First-principles data

At the HSE06+rVV10 on r2SCAN+rVV10 geometries level, a single Ag atom on unsupported monolayer hexagonal BN with a six-atom ring hole passivated by 6 H, one per rim atom (remark: not checked against measurements) shows a penetration barrier through the sheet from the landing site of 1.06 eV.

At the rev-vdW-DF2 on r2SCAN+rVV10 geometries level, one K adatom on free-standing graphene containing a V3 triple vacancy (remark: not checked against measurements) shows a penetration barrier through the sheet from the landing site of 4.33 eV.

At the RPBE on r2SCAN+rVV10 geometries level, Au (single atom) / free-standing pristine hexagonal SiO2 bilayer (remark: not checked against measurements; a trap on the path costs more to leave) shows a penetration barrier through the sheet from the landing site of 1.11 eV.

At the rev-vdW-DF2 on r2SCAN+rVV10 geometries level, isolated Cu atom on defective free-standing ML 1T-ZrS2 (one V_S, upper S sublayer) (remark: not checked against measurements) shows an activation energy for passing through the sheet from above, starting from the landing site of 1.34 eV and an E_b(bottom→top) through the sheet, referenced to the landing site of 1.10 eV.

According to r2SCAN+rVV10, lone potassium atom on a free-standing one-layer h-BN membrane with a 21.8° pentagon/heptagon tilt grain boundary of the N-N bonded type (remark: not checked against measurements) has an activation energy for passing through the sheet from above, starting from the landing site of 7.20 eV, an E_b(bottom→top) through the sheet, referenced to the landing site of 7.20 eV and a through-sheet diffusion barrier from the deepest site of 7.36 eV.

At the rev-vdW-DF2 on r2SCAN+rVV10 geometries level, a single Li atom on free-standing graphene with a double vacancy in its 555-777 reconstruction (remark: not checked against measurements) shows a penetration barrier through the sheet from the landing site of 2.86 eV.

According to HSE06+rVV10 on r2SCAN+rVV10 geometries, a single Pb atom on free-standing graphene with an N-doped divacancy (4 rim C atoms replaced by N) (remark: not checked against measurements) has a penetration barrier through the sheet from the landing site of 5.02 eV.

At the HSE06+rVV10 on r2SCAN+rVV10 geometries level, one Mo atom on free-standing monolayer 1H-WS2 with a vacancy of one W and all its six S neighbours (remark: not checked against measurements; the empty opening is metastable; assumes that the spin changes freely; leaving the opening costs more) shows a penetration barrier through the sheet from the landing site of 0.28 eV.